DFT results

According to rev-vdW-DF2, Si2Cl6 adsorbed on Ni/Si-terminated NiSi(111) precovered with 1.9 (Cp) per nm² (1.54 nm² cell) has a Cl-Si bond length of the adsorbed species of 2.05 Å and a Si–Si bond distance in the adsorbate of 2.37 Å.

At the rev-vdW-DF2 level, SiH2Cl2 adsorbed on Si-terminated PtSi(011) (axes b < a < c) precovered with 3.8 CH2CHCH2 per nm² (in-plane cell area 1.58 nm²) shows a Cl-Si bond length of the adsorbed species of 2.06 Å and a Si-H bond length of the adsorbed species of 1.48 Å.